DFT results

tetragonal Ba2MnPtN (P4/mmm) (4 GPa) was studied in LDA (remark: doubtful: the average over energy may be far from the value at the Fermi level itself, and can even change the other way), where its DOS near EF (about ±0.4 eV) equals 0.542 states/eV per atom.

trigonal Pt3Ni4Ge4 (P3m1) (+1.6% uniaxial strain parallel to [0001]) was studied in PBEsol, where its DOS near EF (about ±0.4 eV) equals 0.457 states/eV per atom, its strain energy equals 0.843 meV per atom and its applied uniaxial stress (σ > 0 for tension) equals 1.307 GPa.

Within HSE06, monoclinic WMo2TaO8 (P2/m) is found to have a DOS near EF (about ±0.4 eV) of 0.253 states/eV per atom.

hexagonal Ca5Ir3S12 (P-62m) (+1.6% strain along the [1-100] axis, no transverse cell relaxation) was studied in HSE06, where its DOS near EF (about ±0.4 eV) equals 0.430 states/eV per atom.

tetragonal Ir12Co2Ni (I4/m) was studied in PBEsol, where its DOS near EF (about ±0.4 eV) equals 1.129 states/eV per atom, its spin polarization near the Fermi level equals -1.84 % and its max. atomic spin moment ms equals 1.155 μ_B.

Within HSE06, monoclinic In2BPAs2 (Pm) is found to have a DOS near EF (about ±0.4 eV) of 0.040 states/eV per atom.

Within rMGGAC, tetragonal Ta2Pt9Ni (P4/mmm) is found to have a DOS near EF (about ±0.4 eV) of 0.498 states/eV per atom, a spin polarization near the Fermi level of -33.71 % and a max. atomic spin moment ms of 1.065 μ_B.

Within vdW-DF2, WCrNi6 (Pmm2) (-1% uniaxial strain along [010]) is found to have a DOS near EF (about ±0.4 eV) of 0.910 states/eV per atom and a max. atomic spin moment ms of 1.134 μ_B.

monoclinic WReS2Te2 (Cm) was studied in HISS (remark: doubtful: the result may owe much to the strain of another method's geometry), where its DOS near EF (about ±0.4 eV) equals 0.115 states/eV per atom.

Within PBEsol, rhombohedral Al4V3C6 (R-3m) is found to have a DOS near EF (about ±0.4 eV) of 0.342 states/eV per atom.

LaPdSb2 (P4/nmm) was studied in r2SCAN, where its DOS near EF (about ±0.4 eV) equals 0.561 states/eV per atom.

tetragonal MoCo2Pt (I4/mmm) (5 GPa) was studied in PBEsol, where its DOS near EF (about ±0.4 eV) equals 1.174 states/eV per atom and its max. atomic spin moment ms equals 0.819 μ_B.

GeIn4STe6 (P-3m1) (on the lattice of GeBi4STe6) was studied in r²SCAN+rVV10, where its DOS near EF (about ±0.4 eV) equals 0.251 states/eV per atom.

Within HSE06, Fe2ZnAl (I4/mmm) (spins ferromagnetic) is found to have a DOS near EF (about ±0.4 eV) of 0.334 states/eV per atom, a spin polarization near the Fermi level of -25.40 % and a max. atomic spin moment ms of 2.960 μ_B.

Within r2SCAN, hexagonal titanium aluminum carbide 312 (P63/mmc) (+1.5% [1-100]/[0001] shear strain) is found to have a DOS near EF (about ±0.4 eV) of 0.298 states/eV per atom, a strain energy of 1.144 meV per atom and a shear stress τ of 1.938 GPa.

Within HSE06, tetragonal Fe8Si (I4/mmm) (spin-restricted) is found to have a DOS near EF (about ±0.4 eV) of 0.484 states/eV per atom.

Within r2SCAN, cubic CoPt3 (Pm-3m) (parallel spins) is found to have a DOS near EF (about ±0.4 eV) of 0.795 states/eV per atom, a spin polarization near the Fermi level of -16.67 % and a max. atomic spin moment ms of 2.274 μ_B. When CoPt3 (Cu3Au type, Pm-3m) is measured, the ordered moment is 1.64 μB (for Co, atomically ordered).

Within HSE06, trigonal TiMo3S2Te6 (P3m1) (3 GPa) is found to have a DOS near EF (about ±0.4 eV) of 0.174 states/eV per atom.

Within r2SCAN, tetragonal ordered ScAs0.125P0.375Sb0.5 (I4/mmm) is found to have a DOS near EF (about ±0.4 eV) of 0.133 states/eV per atom.

cubic tungsten diarsenide (Pa-3) was studied in PBEsol, where its DOS near EF (about ±0.4 eV) equals 1.274 states/eV per atom and its E − E(C2/m) equals 698.8 meV per atom.

tetragonal Pt2NiAl3 (P-4m2) was studied in LDA, where its DOS near EF (about ±0.4 eV) equals 0.493 states/eV per atom.

Within HSE06, orthorhombic BaFePdP2 (F222) is found to have a DOS near EF (about ±0.4 eV) of 0.356 states/eV per atom and a max. atomic spin moment ms of 3.254 μ_B.

Within r²SCAN-L, orthorhombic AuCu2GaTe4 (Amm2) is found to have a DOS near EF (about ±0.4 eV) of 0.454 states/eV per atom.

Within r2SCAN, Y2CoPtGa4Al8 (I4/mmm) (remark: doubtful) is found to have a DOS near EF (about ±0.4 eV) of 0.273 states/eV per atom.

Within PBEsol, ZrAl2 (I41/amd) is found to have a DOS near EF (about ±0.4 eV) of 0.344 states/eV per atom.

Within r²SCAN+D3(BJ), monoclinic MgAl2Nb6C3 (Cc) is found to have a DOS near EF (about ±0.4 eV) of 0.354 states/eV per atom and an energy difference ΔE with respect to the Cm arrangement having 67% dissimilar-atom pairs of 0.054 meV per atom.

RhIn3 (P42/mnm) was studied in PBEsol, where its DOS near EF (about ±0.4 eV) equals 0.312 states/eV per atom.

orthorhombic ordered In0.5Al3.5NSb3 (Pmm2) (with the lattice vectors of InAl7N2As6) was studied in r2SCAN, where its DOS near EF (about ±0.4 eV) equals 0.368 states/eV per atom.

monoclinic NiVO4 (P2/c) (1.5 GPa) was studied in r2SCAN, where its DOS near EF (about ±0.4 eV) equals 0.298 states/eV per atom, its spin polarization near the Fermi level equals 81.23 % and its max. atomic spin moment ms equals 0.917 μ_B.

tetragonal IrMn (P4/mmm) (under biaxial strain of +0.5% in the (001) plane) was studied in LDA (VWN), where its DOS near EF (about ±0.4 eV) equals 1.014 states/eV per atom and its max. atomic spin moment ms equals 1.817 μ_B.

Cu3Ta13 (Amm2) was studied in HISS, where its DOS near EF (about ±0.4 eV) equals 0.706 states/eV per atom.

Within HSE06, La3Pd2O7 (I4/mmm) is found to have a DOS near EF (about ±0.4 eV) of 0.112 states/eV per atom.